Simulation summary

Q: What does rev-vdW-DF2 give for the (100) surface of TiTaGe2Si2 in C2 (4.3 Å film)?
A: The density of states N(E) averaged over approximately EF ± 0.2 eV is 0.487 states/eV per atom.

Task: estimate the r2SCAN+D3(BJ)-ATM result for orthorhombic ordered MgZnSn₀.₅Si₀.₅O₄ in Imm2.
Answer: V/N 10.4 Å^3/atom

Task: estimate the r2SCAN+D3(BJ) result for monoclinic Sb₆Se₂Te₇ in C2/m.
Answer: unit-cell parameter a 7.305 Å, b-axis length 12.68 Å, c-axis length 10.48 Å, mass per unit volume 6.249 g/cm^3, average nearest-neighbour interatomic distance 2.918 Å and ∠(a, c) of the conventional cell 102.7 deg

Q: What does PBEsol give for orthorhombic W₂MoSi₆ in Fmmm?
A: The incompressibility is 229 GPa.

Q: What does MACE-MPA-0 (machine-learned potential) give for triclinic Ga₄Al₂As₃P₃ in P1?
A: The isotropic aggregate VP is 5.722 km/s, the S-wave velocity of the polycrystalline material is 3.094 km/s and the Debye temperature from elastic constants is 365.5 K.

Q: What does r2SCAN give for orthorhombic Na₂S₃ in Cmc2₁ (remark: doubtful)?
A: The directional harmonic mean hole mass ⟨1/mh*⟩⁻¹ is 1.588 m₀.

Q: What does LDA give for a bismuth atom occupying a tellurium lattice site (site 3 of 6) in monoclinic ordered MoSe₀.₅Te₁.₅ in Pm (dopant: Bi, 16.7%)?
A: The density of states N(E) averaged over approximately EF ± 0.4 eV is 0.425 states/eV per atom.

Task: estimate the PBEsol result for a neutral platinum vacancy (next to 7 Ni, 1 Pt and 5 Si) in monoclinic ordered PtNi₃Ge₀.₅Si₁.₅ in Pm (supercell of 24 atoms) (remark: doubtful: the average over energy may be far from the value at the Fermi level itself, and can even change the other way).
Answer: density of states N(E) averaged over approximately EF ± 0.4 eV 0.393 states/eV per atom

Q: What does LDA give for Tl3SiF7 in P4/mbm (remark: doubtful: it includes the strain energy of another functional's geometry)?
A: The formation energy is -2.56 eV per atom.

Q: What does PBEsol give for the tetragonal LiFeO₂(001) surface in I4₁/amd (4.1 Å thick film)?
A: The work function φ is 4.78 eV.

Task: estimate the PBEsol result for monoclinic Hf₃Si₃N₈ in Pm.
Answer: Hf–neighbour distance averaged over the 4 closest atoms 2.021 Å

Q: What does PBEsol give for a neutral Al vacancy in LaAlO3 in Imma (40-atom cell) (remark: doubtful)?
A: The total magnetic moment per cell is 3 Bohr magnetons.